Simulation summary

We ran r2SCAN+rVV10 on one NH3 molecule in bond-switch-generated a-SiO2 of normal density (most favorable site in one cell, center to nearest glass atom 2.36 Å before insertion, shortest contact after insertion 2.00 Å for N–Si, no thermal motion) (remark: the glass is a bond-switching model) and found that its rigid-host harmonic ω_max of the guest is 3560 1/cm, its 2nd highest harmonic vibrational wavenumber of the guest in the rigid glass is 3530 1/cm, its 3rd highest guest harmonic frequency in the frozen-host approximation is 3430 1/cm, its 4th largest harmonic wavenumber of the guest species with the host immobilized is 1610 1/cm, its 5th largest harmonic wavenumber of the guest species with the host immobilized is 1590 1/cm and its 6th largest harmonic wavenumber of the guest species with the host immobilized is 1300 1/cm.